Computed values

crystal; space group; system; theory; remark; result
Mg2Pb3S3Se2; C2/m, #12; point defect Br_S (next to 3 Mg and 3 Pb), 1/9 substitution; r²SCAN; -; "calculated largest energy gap near the Fermi level 0.694 eV; calculated gap between the highest occupied and lowest unoccupied levels 0.000 eV"
O5PRh; C2/c, #15; neutral point defect V_Rh, 28-site supercell; r²SCAN; -; "electronic DOS in a window of about ±0.4 eV centered on the Fermi energy 0.300 states/eV per atom; near-E_F spin polarization -63.46 %; total spin moment m_s of the cell 3 Bohr magnetons; highest spin magnetic moment among all atomic sites 0.878 Bohr magnetons"
gold tin antimonide (Au3Sn2Sb2); C2/m, #12; (110) slab, film thickness 12.1 Å; HSE06; -; work function 4.52 eV
Sc-Ru-Ga compound ScRu2Ga2; P4/mbm, #127; (100) slab, film thickness 10.6 Å; r2SCAN+SOC; -; calculated electronic band gap 0.00 eV
Sc-Pt-In compound ScPtIn2; Cmcm, #63; (001) slab, film thickness 3.8 Å; r2SCAN+SOC; -; electronic DOS in a window of about ±0.2 eV centered on the Fermi energy 1.345 states/eV per atom
CsHSe; P2_1/m, #11; (110) slab, film thickness 10.8 Å; r2SCAN+SOC; -; EA 1.23 eV
ScAgSe2; P212121; (100) surface, 7.9 Å film; HSE06; -; "⟨d_NN⟩ 2.629 Å; film thickness (nucleus to nucleus) 6.472 Å; shortest interatomic contact 2.545 Å"
Cl4NaOOs; C2/m, #12; 2D sheet, 2-layer-thick film; rev-vdW-DF2; doubtful; "electronic DOS in a window of about ±0.2 eV centered on the Fermi energy 0.739 states/eV per atom; near-E_F spin polarization -9.23 %; highest spin magnetic moment among all atomic sites 0.166 Bohr magnetons"
lutetium pyrosilicate; P2_1/c, #14; neutral point defect V_O (site 3 of 4), 44-site supercell; HSE06; -; "mean outward relaxation of the nearest neighbours around the defect -0.019 Å; maximum change in position of a host atom 0.661 Å"
CoAu3Cu2Sn6; C2/m; -; PET-OMat-S (machine-learned potential); -; formation enthalpy -0.11 eV atom⁻¹
RbZnP; P-6m2; (11-20) surface, 6.1 Å film; r2SCAN+D3(BJ); -; calculated electronic band gap 1.42 eV
rubidium europium sulfide (RbEuS2); R-3m, #166; -; GGA-PBEsol; -; "electronic DOS in a window of about ±0.4 eV centered on the Fermi energy 1.346 states/eV per atom; near-E_F spin polarization 97.66 %; highest spin magnetic moment among all atomic sites 6.345 Bohr magnetons"